{"formula": "alpha-Al2O3", "case": "Ga–Si complex (GaAl–SiAl), charge state 0, total spin 1/2, approximate point group C3", "xc": "hybrid DFT (HSE06)", "remark": "this charge is never the stable one", "spin population summed over all Al atoms [electrons]": 0.03, "spin population summed over all Ga atoms [electrons]": 0.45, "spin population summed over all O atoms [electrons]": 0.53, "spin population summed over all Si atoms [electrons]": 0.00}
{"formula": "wurtzite AlN", "sg": "P63mc", "case": "Ge on Al's site next to S on N's site, charge -1, spin 1/2, about Cs symmetry", "xc": "DD-PBE0 on HSE06 geometries", "spin population summed over all Al atoms [electrons]": 0.23, "spin population summed over all Ge atoms [electrons]": 0.41, "spin population summed over all N atoms [electrons]": 0.23, "spin population summed over all S atoms [electrons]": 0.13}
{"formula": "HfZrO4", "sg": "No. 7", "case": "Al–W complex (AlZr–WHf), polar orthorhombic phase, Hf/Zr in alternating (001) planes, q = -1, S = 1, approx. C1 symmetry", "xc": "DD-PBE0 on HSE06 geometries", "spin population summed over all Al atoms [electrons]": 0.01, "spin population summed over all Hf atoms [electrons]": 0.03, "spin population summed over all O atoms [electrons]": 0.41, "spin population summed over all W atoms [electrons]": 1.51, "spin population summed over all Zr atoms [electrons]": 0.05}